- gas-phase reaction Ru(EtCp)Et(CO)2 + H2 → Ru(EtCp)H(CO)2 + C2H6: transition-state theory on ωB97M-V//PBE0-D3(BJ) (remark: not checked against measurements; oxidative addition wasn't searched) log10 k_eff (s⁻¹) per molecule at 100 Pa co-reactant pressure and 200 °C -17.9, log10 k_eff (s⁻¹) per molecule at 100 Pa co-reactant pressure and 300 °C -14.0, log10 k_eff (s⁻¹) per molecule at 100 Pa co-reactant pressure and 400 °C -11.3
- gas-phase reaction Hf(NEt2)4 + H2O → Hf(NEt2)3(OH) + HNEt2: transition-state theory on PBE0-D3(BJ) (remark: not checked against measurements; the reactants first form a complex; the barrier from the reactants' complex may be much higher) log10 k_eff (s⁻¹) per molecule at 100 Pa co-reactant pressure and 200 °C 4.3, log10 k_eff (s⁻¹) per molecule at 100 Pa co-reactant pressure and 300 °C 3.8, log10 k_eff (s⁻¹) per molecule at 100 Pa co-reactant pressure and 400 °C 3.5
- gas-phase reaction ReO3Me + H2O → ReO3(OH) + CH4: transition-state theory on PBE0-D3(BJ) (remark: not checked against measurements; the barrier from the reactants' complex may be much higher) log10 k_eff (s⁻¹) per molecule at 100 Pa co-reactant pressure and 200 °C -13.1, log10 k_eff (s⁻¹) per molecule at 100 Pa co-reactant pressure and 300 °C -10.4, log10 k_eff (s⁻¹) per molecule at 100 Pa co-reactant pressure and 400 °C -8.4
- gas-phase reaction InEt3 + H2O → InEt2(OH) + C2H6: transition-state theory on ωB97M-V//PBE0-D3(BJ) (remark: not checked against measurements; the barrier from the reactants' complex may be much higher) log10 k_eff (s⁻¹) per molecule at 100 Pa co-reactant pressure and 200 °C -1.7, log10 k_eff (s⁻¹) per molecule at 100 Pa co-reactant pressure and 300 °C -1.0, log10 k_eff (s⁻¹) per molecule at 100 Pa co-reactant pressure and 400 °C -0.5
- gas-phase reaction BF3 + H2O → BF2(OH) + HF: transition-state theory on ωB97M-V//PBE0-D3(BJ) (remark: not checked against measurements; the barrier from the reactants' complex may be much higher) log10 k_eff (s⁻¹) per molecule at 100 Pa co-reactant pressure and 200 °C -4.2, log10 k_eff (s⁻¹) per molecule at 100 Pa co-reactant pressure and 300 °C -2.9, log10 k_eff (s⁻¹) per molecule at 100 Pa co-reactant pressure and 400 °C -2.0
- gas-phase reaction Ta(NEt2)5 + NH3 → Ta(NH2)(NEt2)4 + HNEt2: transition-state theory on ωB97M(2)//PBE0-D3(BJ) (remark: not checked against measurements; the barrier from the reactants' complex may be much higher) log10 k_eff (s⁻¹) per molecule at 100 Pa co-reactant pressure and 200 °C -2.5, log10 k_eff (s⁻¹) per molecule at 100 Pa co-reactant pressure and 300 °C -1.8, log10 k_eff (s⁻¹) per molecule at 100 Pa co-reactant pressure and 400 °C -1.2
- the gas-phase reaction Ir(Me-amd)(C2H4)2 + NH3 → Ir(NH2)(C2H4)2 + HMe-amd, Me-amd: N,N'-dimethylacetamidinato: transition-state theory on r2SCAN-D4//PBE0-D3(BJ) (remark: not checked against measurements; the saddle lies below the separated products; the reactants first form a complex; the barrier from the reactants' complex may be much higher) log10 k_eff (s⁻¹) per molecule at 100 Pa co-reactant pressure and 200 °C -6.0, log10 k_eff (s⁻¹) per molecule at 100 Pa co-reactant pressure and 300 °C -3.4, log10 k_eff (s⁻¹) per molecule at 100 Pa co-reactant pressure and 400 °C -1.5
- the gas-phase reaction CoCp(CO)2 + HF → CoF(CO)2 + CpH: transition-state theory on ωB97M-V//PBE0-D3(BJ) (remark: not checked against measurements; unsure, as CCSD(T) disagrees; the products need a change of spin; the barrier from the reactants' complex may be much higher) log10 k_eff (s⁻¹) per molecule at 100 Pa co-reactant pressure and 200 °C -12.2, log10 k_eff (s⁻¹) per molecule at 100 Pa co-reactant pressure and 300 °C -9.6, log10 k_eff (s⁻¹) per molecule at 100 Pa co-reactant pressure and 400 °C -7.7
- gas-phase reaction Ta(OEt)5 + H2 → TaH(OEt)4 + EtOH: transition-state theory on r2SCAN-D4//PBE0-D3(BJ) (remark: not checked against measurements; the saddle lies below the separated products) log10 k_eff (s⁻¹) per molecule at 100 Pa co-reactant pressure and 200 °C -8.2, log10 k_eff (s⁻¹) per molecule at 100 Pa co-reactant pressure and 300 °C -6.1, log10 k_eff (s⁻¹) per molecule at 100 Pa co-reactant pressure and 400 °C -4.7
- gas-phase reaction Co(MeCp)(C2H4)2 + NH3 → Co(NH2)(C2H4)2 + MeCpH: transition-state theory on ωB97M-V//PBE0-D3(BJ) (remark: not checked against measurements; spin-contaminated; the products need a change of spin; the barrier from the reactants' complex may be much higher) log10 k_eff (s⁻¹) per molecule at 100 Pa co-reactant pressure and 200 °C -17.1, log10 k_eff (s⁻¹) per molecule at 100 Pa co-reactant pressure and 300 °C -13.4, log10 k_eff (s⁻¹) per molecule at 100 Pa co-reactant pressure and 400 °C -10.9
- gas-phase reaction Ru(EtCp)(dmpd) + NH3 → Ru(dmpd)(NH2) + EtCpH, dmpd: 2,4-dimethylpentadienyl: transition-state theory on ωB97M-V//PBE0-D3(BJ) (remark: not checked against measurements; the saddle lies below the separated products; the barrier from the reactants' complex may be much higher) log10 k_eff (s⁻¹) per molecule at 100 Pa co-reactant pressure and 200 °C -20.5, log10 k_eff (s⁻¹) per molecule at 100 Pa co-reactant pressure and 300 °C -16.6, log10 k_eff (s⁻¹) per molecule at 100 Pa co-reactant pressure and 400 °C -13.8
- the gas-phase reaction Zr(OMe)4 + H2O → Zr(OH)(OMe)3 + MeOH: transition-state theory on r2SCAN-D4//PBE0-D3(BJ) (remark: not checked against measurements; the saddle lies below the separated products; the reactants first form a complex; the barrier from the reactants' complex may be much higher) log10 k_eff (s⁻¹) per molecule at 100 Pa co-reactant pressure and 200 °C 4.8, log10 k_eff (s⁻¹) per molecule at 100 Pa co-reactant pressure and 300 °C 4.6, log10 k_eff (s⁻¹) per molecule at 100 Pa co-reactant pressure and 400 °C 4.4
- gas-phase reaction Ge(NEtMe)4 + NH3 → Ge(NH2)(NEtMe)3 + HNEtMe: transition-state theory on ωB97M(2)//PBE0-D3(BJ) (remark: not checked against measurements; the barrier from the reactants' complex may be much higher) log10 k_eff (s⁻¹) per molecule at 100 Pa co-reactant pressure and 200 °C -12.8, log10 k_eff (s⁻¹) per molecule at 100 Pa co-reactant pressure and 300 °C -10.1, log10 k_eff (s⁻¹) per molecule at 100 Pa co-reactant pressure and 400 °C -8.2
- gas-phase reaction TiCp2Me2 + H2 → TiCp2HMe + CH4: transition-state theory on CCSD(T)//ωB97M-V (remark: not checked against measurements) log10 k_eff (s⁻¹) per molecule at 100 Pa co-reactant pressure and 200 °C -6.4, log10 k_eff (s⁻¹) per molecule at 100 Pa co-reactant pressure and 300 °C -4.8, log10 k_eff (s⁻¹) per molecule at 100 Pa co-reactant pressure and 400 °C -3.6
- gas-phase reaction B(NEtMe)3 + NH3 → B(NH2)(NEtMe)2 + HNEtMe: transition-state theory on r2SCAN-D4//PBE0-D3(BJ) (remark: not checked against measurements; the barrier from the reactants' complex may be much higher) log10 k_eff (s⁻¹) per molecule at 100 Pa co-reactant pressure and 200 °C -10.3, log10 k_eff (s⁻¹) per molecule at 100 Pa co-reactant pressure and 300 °C -8.1, log10 k_eff (s⁻¹) per molecule at 100 Pa co-reactant pressure and 400 °C -6.5
- gas-phase reaction ZrCp2Cl2 + HF → ZrCp2FCl + HCl: transition-state theory on PBE0-D3(BJ) (remark: not checked against measurements; the barrier from the reactants' complex may be much higher) log10 k_eff (s⁻¹) per molecule at 100 Pa co-reactant pressure and 200 °C 0.7, log10 k_eff (s⁻¹) per molecule at 100 Pa co-reactant pressure and 300 °C 1.0, log10 k_eff (s⁻¹) per molecule at 100 Pa co-reactant pressure and 400 °C 1.2